An In atom (bonded to 5 O; 2.20 Å from the defect) at an O vacancy (charge +2; the missing O was bonded to 1 In and 2 Zn; nearest metals Zn at 2.2 Å, In at 2.2 Å, Zn at 2.2 Å, Zn at 2.5 Å and Zn at 2.8 Å) in amorphous In-Zn oxide (In:Zn = 1:3) was studied in r2SCAN (remark: not checked against measurements; a learned potential made the glass; without the cell's charged background, about 0.2 eV higher per unit of positive charge; with the core hole its sign may differ), where its initial-state In 1s binding-energy shift (relative to its element's mean in the defect-free film) equals 0.07 eV and its initial-state In 1s binding-energy shift (relative to the same atom without the defect) equals 0.26 eV.
An In atom (bonded to 6 O; 3.13 Å from the defect) at an O vacancy (charge 0; the missing O was bonded to 2 In and 1 Ga; nearest metals Ga at 1.6 Å, In at 2.0 Å, In at 2.6 Å, In at 3.1 Å and In at 3.4 Å) in amorphous indium gallium oxide with an atomic In:Ga ratio of 2:1 was studied in r2SCAN (remark: not checked against measurements; a learned potential made the glass; with the core hole its sign may differ), where its initial-state In 1s binding-energy shift (relative to its element's mean in the defect-free film) equals 0.41 eV and its initial-state In 1s binding-energy shift (relative to the same atom without the defect) equals -0.04 eV.
Within r2SCAN, an In atom (bonded to 6 O; 3.78 Å from the defect) at an O vacancy holding one H (charge -1; as H on metal; the missing O was bonded to 4 In; nearest metals In at 2.0 Å, In at 2.4 Å, Zn at 2.6 Å, In at 2.8 Å and In at 2.8 Å) in amorphous mixed oxide of indium, gallium and zinc in the atomic proportions 10:1:1 (remark: not checked against measurements; a learned potential made the glass; it may ionize in a larger cell; metals trap two of the electrons, and in HSE06 such forms are almost never as stable as charge +1; includes a lasting rearrangement of the glass; without the cell's charged background, about 0.2 eV higher per unit of positive charge; with the core hole its sign may differ) is found to have an initial-state In 1s binding-energy shift (relative to its element's mean in the defect-free film) of 0.23 eV and an initial-state In 1s binding-energy shift (relative to the same atom without the defect) of 0.35 eV.
Within r2SCAN, an In atom (neighbours O at 2.08, 2.08, 2.10, 2.22 and 2.38 Å; nearest metal Zn at 3.00 Å; 2.56 Å from the defect) at an O vacancy (charge +2; the missing O was bonded to 1 In, 1 Ga and 2 Zn; nearest metals Zn at 2.1 Å, Zn at 2.3 Å, Ga at 2.3 Å, In at 2.6 Å and Ga at 2.9 Å) in amorphous mixed oxide of indium, gallium and zinc in the atomic proportions 1:1:4 (remark: not checked against measurements; a learned potential made the glass; without the cell's charged background, about 0.2 eV higher per unit of positive charge; with the core hole its sign may differ) is found to have an initial-state In 1s binding-energy shift (relative to its element's mean in the defect-free film) of 0.64 eV and an initial-state In 1s binding-energy shift (relative to the same atom without the defect) of 0.56 eV.
Within r2SCAN, an In atom (bonded to 6 O; 2.78 Å from the defect) at interstitial H (charge +1; as a hydroxyl; nearest metals Ga at 2.5 Å, In at 2.6 Å, In at 2.6 Å, In at 2.8 Å and Zn at 3.2 Å) in amorphous mixed oxide of indium, gallium and zinc in the atomic proportions 2:3:1 (remark: not checked against measurements; a learned potential made the glass; includes a lasting rearrangement of the glass; without the cell's charged background, about 0.2 eV higher per unit of positive charge; with the core hole its sign may differ) is found to have an initial-state In 1s binding-energy shift (relative to its element's mean in the defect-free film) of 0.00 eV and an initial-state In 1s binding-energy shift (relative to the same atom without the defect) of 0.17 eV.
Within r2SCAN, an In atom (with a share of the trapped electrons; neighbours O at 2.06, 2.24, 2.24 and 2.38 Å; nearest metal In at 3.19 Å; 3.72 Å from the defect) at interstitial H (charge -1; as a hydroxyl; nearest metals In at 2.6 Å, In at 2.7 Å, In at 2.7 Å, In at 2.8 Å and In at 2.9 Å) in am-In2O3 (remark: not checked against measurements; a learned potential made the glass; it may ionize in a larger cell; metals trap two of the electrons, and in HSE06 such forms are almost never as stable as charge +1; includes a lasting rearrangement of the glass; without the cell's charged background, about 0.2 eV higher per unit of positive charge; with the core hole its sign may differ) is found to have an initial-state In 1s binding-energy shift (relative to its element's mean in the defect-free film) of 0.49 eV and an initial-state In 1s binding-energy shift (relative to the same atom without the defect) of 0.33 eV.
An In atom (neighbours O at 2.12, 2.16, 2.19, 2.20 and 2.21 Å; H at 1.80 Å; nearest metal In at 2.96 Å; 1.8 Å from the defect) at an O vacancy holding two H (charge 0; as two H on metals; the missing O was bonded to 4 In; nearest metals In at 2.1 Å, In at 2.2 Å, In at 2.3 Å, In at 2.4 Å and Ga at 3.2 Å) in amorphous In-Ga-Zn oxide (In:Ga:Zn = 4:1:1) was studied in r2SCAN (remark: not checked against measurements; a learned potential made the glass; with the core hole its sign may differ), where its initial-state In 1s binding-energy shift (relative to its element's mean in the defect-free film) equals -0.02 eV and its initial-state In 1s binding-energy shift (relative to the same atom without the defect) equals 0.12 eV.
Within r2SCAN, an In atom (bonded to 6 O; 3.95 Å from the defect) at an O vacancy (charge +2; the missing O was bonded to 2 In and 2 Ga; nearest metals Ga at 2.0 Å, Ga at 2.1 Å, In at 2.6 Å, In at 2.7 Å and In at 3.6 Å) in amorphous indium gallium oxide with an atomic In:Ga ratio of 3:1 (remark: not checked against measurements; a learned potential made the glass; without the cell's charged background, about 0.2 eV higher per unit of positive charge; with the core hole its sign may differ) is found to have an initial-state In 1s binding-energy shift (relative to its element's mean in the defect-free film) of 0.33 eV and an initial-state In 1s binding-energy shift (relative to the same atom without the defect) of 0.00 eV.
An In atom (bonded to 6 O; to 5 O without the defect; 3.20 Å from the defect) at an O vacancy (charge +2; the missing O was bonded to 2 In and 1 Ga; nearest metals Ga at 2.0 Å, In at 2.1 Å, In at 2.5 Å, In at 3.0 Å and In at 3.2 Å) in amorphous indium gallium oxide with an atomic In:Ga ratio of 1:2 was studied in r2SCAN (remark: not checked against measurements; a learned potential made the glass; without the cell's charged background, about 0.2 eV higher per unit of positive charge; with the core hole its sign may differ), where its initial-state In 1s binding-energy shift (relative to its element's mean in the defect-free film) equals -0.21 eV and its initial-state In 1s binding-energy shift (relative to the same atom without the defect) equals -0.12 eV.
An In atom (bonded to 6 O; to 5 O without the defect; 2.86 Å from the defect) at an O vacancy holding two H (charge +2; as one H on metal and a hydroxyl; the missing O was bonded to 4 In; nearest metals In at 1.9 Å, In at 2.4 Å, In at 2.5 Å, In at 2.9 Å and Zn at 3.5 Å) in amorphous indium zinc oxide with an atomic In:Zn ratio of 2:1 was studied in r2SCAN (remark: not checked against measurements; a learned potential made the glass; without the cell's charged background, about 0.2 eV higher per unit of positive charge; with the core hole its sign may differ), where its initial-state In 1s binding-energy shift (relative to its element's mean in the defect-free film) equals 0.44 eV and its initial-state In 1s binding-energy shift (relative to the same atom without the defect) equals 0.47 eV.
Within r2SCAN, an In atom (bonded to 5 O; to 6 O without the defect; 3.57 Å from the defect) at an O vacancy (charge +2; the missing O was bonded to 3 Ga; nearest metals Ga at 1.9 Å, Ga at 2.1 Å, Ga at 2.4 Å, Ga at 3.3 Å and Ga at 3.3 Å) in amorphous mixed oxide of indium, gallium and zinc in the atomic proportions 1:3:2 (remark: not checked against measurements; a learned potential made the glass; includes a lasting rearrangement of the glass; without the cell's charged background, about 0.2 eV higher per unit of positive charge; with the core hole its sign may differ) is found to have an initial-state In 1s binding-energy shift (relative to its element's mean in the defect-free film) of 0.41 eV and an initial-state In 1s binding-energy shift (relative to the same atom without the defect) of -0.06 eV.
Within r2SCAN, an In atom (bonded to 5 O; to 6 O without the defect; 2.15 Å from the defect) at an O vacancy (charge 0; the missing O was bonded to 1 In, 1 Ga and 1 Zn; nearest metals Ga at 1.4 Å, Zn at 1.6 Å, In at 2.1 Å, Zn at 3.3 Å and Zn at 3.4 Å) in amorphous In-Ga-Zn oxide (In:Ga:Zn = 5:1:3) (remark: not checked against measurements; a learned potential made the glass; with the core hole its sign may differ) is found to have an initial-state In 1s binding-energy shift (relative to its element's mean in the defect-free film) of 0.06 eV and an initial-state In 1s binding-energy shift (relative to the same atom without the defect) of 0.50 eV.